According to r2SCAN+rVV10, the P21/c monoclinic phase of Hf₀.₅Zr₀.₅O₂ with Gd dopants on 12.5% of cation sites and Ta co-dopants on 12.5% (stress-free, one quasi-random Hf12Zr12Gd4Ta4O64 cell) has a monoclinic angle β of 98.9 deg and a unit-cell volume per cation site of 35.02 Å3.
According to rev-vdW-DF2//r2SCAN+rVV10, the reaction AlMe3 → AlMe2* + Me* (AlMe3 = trimethylaluminium) at a full inhibitor layer of bis(dimethylamino)dimethylsilane (bound by SiMe2(NMe2)2 + H* → SiC4H12N* + C2H7N; 1.8 per nm²), less one molecule per cell, on amorphous Al₂O₃ with 7.2 OH per 100 Å² of surface (1.11 nm² cell) (remark: not checked against measurements; one patch of a glass that a learned potential made; the slab has a lower form) has a transition-state energy relative to the separated reactants of -1.21 eV, a surface reaction barrier starting from the adsorbed state of 0.36 eV, a shift of the transition-state energy by the inhibitor, inhibited less uninhibited surface, each at its best site of -0.17 eV and a reaction energy from the separated reactants to the adsorbed products of -1.69 eV.
At the r²SCAN level, Sc- and V-codoped o-ZrO₂ (Pca2₁), Sc at 9.38% and V at 9.38% of the cation sublattice (stress-free, one quasi-random Zr26Sc3V3O64 cell) (remark: not checked against measurements) shows a one third of the trace of the optical dielectric tensor of 5.23.
According to HSE06 (relaxed in HSE06), amorphous InGaZnO₄ with an O vacancy, quenched at a rate of 270 K/ps (168-atom sample no. 2) (remark: a learned potential made the glass; not checked against measurements; the RPA puts such levels lower in energy; corrected for the glass's own relaxation) has an Ec − E(+2/0), lowest-energy site for each charge state of -0.16 eV.
At the binary-encounter-Bethe (BEB) theory on Hartree-Fock orbitals with an ωB97M-V threshold level, gaseous AsEt3 (name: triethylarsine) (remark: not checked against measurements) shows a 70 eV total electron ionisation (EI) cross-section of 20.7 Å², a 100 eV total electron ionisation (EI) cross-section of 19.9 Å², a 200 eV total electron ionisation (EI) cross-section of 15.4 Å², a 500 eV total electron ionisation (EI) cross-section of 8.89 Å² and a 1000 eV total electron ionisation (EI) cross-section of 5.35 Å².
At the r2SCAN-D4//ωB97X-D3(BJ) level, the gas-phase dissociative electron attachment e⁻ + GaMe2(iBu) → GaMe(iBu)⁻ + CH3 (remark: not checked against measurements) shows a thermochemical threshold at 0 K of 1.98 eV.
According to optB88-vdW//rev-vdW-DF2, the reaction SiBr2Cl* → SiBrCl* + Br* on Si-terminated TiSi(210) (axes b < c < a) (remark: the same calculation in rev-vdW-DF2 missed its lab check) has an activation energy from the adsorbed reactant of 0.07 eV.
At the HSE level, interstitial Si in monoclinic ordered Ga₀.₁₂₅Al₀.₈₇₅N in Cm, #8 (an ordered alloy) (remark: a lower state may be missing; this method missed its lab check) shows a most positive thermodynamically stable charge state of 4 e and a lowest charge state that is stable of -2 e.
At the LAK on r2SCAN geometries level, a Zn atom (bonded to 4 O at 1.87 to 2.09 Å) in amorphous In-Ga-Zn oxide (In:Ga:Zn = 2:1:2) (defect-free, quenched sample 4) (remark: such values missed their lab check; a learned potential made the glass) shows an electric quadrupole interaction constant C_Q(⁶⁷Zn) of 29.3 MHz.
According to PBE0-D3(BJ)/SMD//B3LYP-D4, the aqueous oxidation of the Si-B bond of SiH2(OH)-BH3⁻ (a cluster model of boron-doped silicon) by peracetic acid (3 further explicit waters, etchant at 1 mol/L, one-step oxidation) (remark: this method missed its lab check) has a G(reactant complex) − G(separated reactants) at 25 °C of 15.9 kJ mol⁻¹, a Gibbs free energy of the transition state (Si–O and B–O formation, Si–B and O–O cleavage) relative to the separated reactants at 25 °C of 88.9 kJ mol⁻¹ and a product-complex free energy at 25 °C, referenced to the free reactants of -463.6 kJ mol⁻¹.
According to HSE06 ΔSCF on r2SCAN geometries, the metal atom (of those within 4 Å) whose 1s level changes most at interstitial H (charge +1) in a-Ga-Zn-O (cation ratio Ga:Zn = 5:1) (remark: not checked against measurements; a learned potential made the glass; some sites include a lasting rearrangement of the glass) has a 1σ width of the Ga 2p core-level shift (CLS) distribution for the 4 sites where that species is Ga of 0.28 eV and a 1σ width of the Zn 2p core-level shift (CLS) distribution for the 4 sites where that species is Zn of 0.75 eV.
At the LDA level, a rutile cell of 8 TiO₂ formula units with 2 Ti replaced with In and 2 Li inserted interstitially (lowest arrangement found, stress-free, space group C2, the ideal rutile cell's axes a ≤ b) (remark: not checked against measurements; undoped rutile TiO2 comes out much too soft; includes local shifts around the defects) shows an average polar shift of Ti in the a direction of 0.000 Å, an average polar displacement of Ti along b of 0.000 Å and an average c-axis polar displacement of titanium atoms of 0.012 Å.
According to B2GP-PLYP-D3(BJ)//ωB97X-D3(BJ), the electron-induced loss of a singly charged fluorine cation from gas-phase SnOF₂ leaving neutral SnOF and 2 free electrons (remark: not checked against measurements) has a thermochemical threshold at 0 K of 21.10 eV.
According to r2SCAN + Landauer transport, the MnP-type NiSi(010)–C–MnP-type NiSi(010) junction with 12.3 C atoms per nm² (listed from the bottom up, close-packed rows parallel) (remark: this method missed its lab check on sharp joins of pure metals; an idealized interface; a lower structure may exist) has a resistance-area product of 2.16 fΩ m², an electron reflection coefficient R (mean) of 54.7 % and a Landauer conductance per unit cross-sectional area of 0.2527 ×10¹⁵ S/m².
According to HSE06//r2SCAN+rVV10, the removal of one surface atom as H2O(g) on HBr-adsorbed α-quartz SiO₂(0001) (2.8 molecules/nm², initially bare with Si–O–Si termination) (1.44 nm² cell) (remark: not checked against measurements; a rebuilt layer, which a real surface needn't reach; an upper bound) has a minimum removal energy over the sites sampled, any ligands coming from the surface of 2.60 eV.
At the ωB97X-D3(BJ) level, gaseous [(CuH)2]⁻ (doublet, anion of: copper monohydride dimer) shows a lowest Hirshfeld spin population (Nα − Nβ) on one H atom of 0.00 and a maximum Hirshfeld Nα − Nβ on one H atom of 0.05.